wurtzite gallium nitride (space group P63mc, #186), silver at an interstitial site (Ag_{i}), charge +2, spin 1/2, about Cs symmetry, nucleus: Ga with 4 N at 1.90 to 1.95 Å, 1.9 Å from the atom with the most spin; PBEsol on HSE06 geometries; quadrupole coupling eQVzz/h of ⁶⁹Ga 15.5 MHz; net spin on the atom (in its Voronoi cell) -0.001 electrons